DFT results

Within LMBJ, Mn2PbF6 [P-31m, trigonal] is found to have an electron effective mass of 0.84 electron masses. Within HSE06, TiAl2BaO6 [R-3, rhombohedral] is found to have an electron effective mass of 2.26 electron masses. Within HSE06, ordered Al2Sn0.5Si0.5Se [I-4, tetragonal] is found to have an electron effective mass of 0.35 electron masses. CdLi2STe [P3m1, trigonal] was studied in r2SCAN, where its electron effective mass equals 0.20 electron masses. Within r2SCAN, RbTiPO5 [Pna21] (at 10 GPa) (remark: doubtful) is found to have an electron effective mass of 2.14 electron masses. Within r2SCAN, Mg2ZnHgTe4 [Aem2] is found to have an electron effective mass of 0.15 electron masses. SO2 [Aea2, orthorhombic] was studied in r2SCAN, where its electron effective mass equals 2.41 electron masses. Sb2Ga3As5 [Imm2, orthorhombic] was studied in r2SCAN, where its electron effective mass equals 0.19 electron masses. Within r2SCAN, Ti2ZrPb3O9 [Cm, monoclinic] (remark: doubtful) is found to have an electron effective mass of 0.95 electron masses. Within HSE06+D3(BJ), C10H6Tl2F4N4 [C2/m, monoclinic] (under an applied pressure of 4 GPa) is found to have an electron effective mass of 1.38 electron masses. Within MGGAC, PbCaK2Br6 [Fm-3m, cubic] is found to have an electron effective mass of 0.51 electron masses. Within r²SCAN+D3(BJ), Si2H6Zn [P2_1/c, monoclinic] is found to have an electron effective mass of 0.50 electron masses.